Compound & Case & Theory & Remark & Intrinsic E_c from the steepest slope of the path (forward) [MV/cm] & Intrinsic E_c from the steepest slope of the path (backward) [MV/cm] \\
\hline
titanium-doped HfO₂ in the polar Pca2_1 phase, Ti on 6.25% of cation sites & -3% biaxially strained (111) film, disorder represented by a single Hf₃₀Ti₂O₆₄ SQS, concerted polarization flip, polar and spacer layers exchanging roles & DFT-PBEsol & the same calculation in r2SCAN+rVV10 missed its lab check; real films switch at far lower fields & 15.2 & 14.4 \\
germanium-doped Hf₀.₅Zr₀.₅O₂ in the polar Pca2_1 phase, Ge on 18.8% of cation sites & fully relaxed, one Hf₁₃Zr₁₃Ge₆O₆₄ SQS, uniform shift-across (SA) switching path through Pbcm, O passing through the cation planes & r2SCAN+rVV10 & this method missed its lab check; the polar phase is strongly distorted; real films switch at far lower fields & 23.0 & 19.3 \\
wurtzite GaN containing 41.7 at.% yttrium relative to total cations & zero stress, one Ga₂₈Y₂₀N₄₈ SQS supercell, coherent switching path through the planar layered-hexagonal structure & r2SCAN+rVV10 & this method missed its lab check; real films switch at far lower fields & 17.6 & 20.0 \\
cerium-doped ZrO₂ in the polar Pca2_1 phase, Ce on 3.12% of cation sites & fully relaxed, one Zr₃₁CeO₆₄ SQS, uniform shift-across (SA) switching path through Pbcm, O passing through the cation planes & DFT (LDA) & the same calculation in r2SCAN+rVV10 missed its lab check; real films switch at far lower fields & 14.0 & 14.0 \\